| formula | symmetry | system | method | remark | a$_{iso}$ for calcium-43 [MHz] | anisotropic ⁴³Ca hyperfine constant b (A∥ = a + 2b) [MHz] |
|---|---|---|---|---|---|---|
| cubic yttria | Ia$\bar{3}$ | Ca–Zr defect pair (Ca$_{\mathrm{Y}}$–Zr$_{\mathrm{Y}}$), charge +1, spin 1/2, on the Y site with 6 O at a mean 2.28 Å and the Y site with 6 O at a mean 2.28 Å, about C1 symmetry, nucleus: Ca with 6 O at 2.34 to 2.50 Å, part of the defect, 2.5 Å from the atom with the most spin | DD-PBE0 on HSE06 geometries | the isotropic part lacks core polarization | 0.62 | -0.54 |
| monoclinic hafnia | - | Ca–W defect pair (Ca$_{\mathrm{Hf}}$–W$_{\mathrm{Hf}}$), charge +1, spin 1/2, about C1 symmetry, nucleus: Ca with 7 O at 2.22 to 2.43 Å, part of the defect, 2.27 Å from the atom with the most spin | DD-PBE0 on HSE06 geometries | this charge is never the stable one; the isotropic part lacks core polarization | 0.61 | -0.56 |
| beta-gallium(III) oxide | C2/m | Ca–Ti defect pair (Ca$_{\mathrm{Ga}}$–Ti$_{\mathrm{Ga}}$), charge +1, spin 1/2, on the Ga site with 6 O at a mean 2.00 Å and the Ga site with 6 O at a mean 2.00 Å, about C1 symmetry, nucleus: Ca with 6 O at 2.14 to 2.30 Å, part of the defect, 2.3 Å from the atom with the most spin | DD-PBE0 on HSE06 geometries | the isotropic part lacks core polarization | 2.26 | -0.45 |
| α-Al2O3 | R-3c | Ca on Al's site next to Zr on Al's site, charge -1, spin 1/2, about C3 symmetry, nucleus: Ca with 6 O at 2.09 to 2.29 Å, part of the defect, 2.84 Å from the atom with the most spin | PBEsol on HSE06 geometries | the isotropic part lacks core polarization | -4.87 | -0.71 |
| gallium(III) nitride | - | Ca–Mn defect pair (Ca$_{\mathrm{Ga}}$–Mn$_{\mathrm{Ga}}$), charge -1, spin 2, about Cs symmetry, nucleus: Ca with 4 N at 2.22 to 2.26 Å, part of the defect, 3.15 Å from the atom with the most spin | DD-PBE0 on HSE06 geometries | the isotropic part lacks core polarization | -0.05 | -0.16 |